With r²SCAN, we obtain for a Si vacancy near the interface in a HfO₂/SiO₂/Si(110) stack (4.4 Å into the Si from interface 1, the upper (110) face of Si against SiO2, at a site bonded to 4 Si) (remark: one site in one model; shallow levels aren't counted; a nearby site is lower; a lower state of another sort isn't counted) an equilibrium trap charge state with E_F at E_v of Si of 0.00 e and a stable charge state at the Si CBM of -2 e.

Calculations on N on Si's site near the interface of SiO2 on Si(001) (model 2) (8.3 Å into the Si from interface 1) with TASK (remark: one site in one model; shallow levels aren't counted) yield an equilibrium trap charge state with E_F at E_v of Si of 1 e and a stable charge state at the Si CBM of -1 e.

Calculations on an O vacancy near an interface of the Hf₀.₅Zr₀.₅O₂/SiO₂/Si(001) stack (0.1 Å into the amorphous Hf0.5Zr0.5O2 from interface 2, the first interface of SiO2 with Hf0.5Zr0.5O2) with HISS (remark: one site in one model; shallow levels aren't counted; the defect moves or rebonds away from this site; includes a wider rearrangement of the stack; a lower state of another sort isn't counted; a lower structure may be missing) yield an equilibrium trap charge state with E_F at E_v of Si of 2 e and a stable charge state at the Si CBM of 0.00 e.

Calculations on In substituting for Si near the interface between Si₃N₄ and Si(001) (3.9 Å into the Si from interface 1) with r²SCAN (remark: one site in one model; shallow levels aren't counted) yield an equilibrium trap charge state with E_F at E_v of Si of 0.00 e and a stable charge state at the Si CBM of -1 e.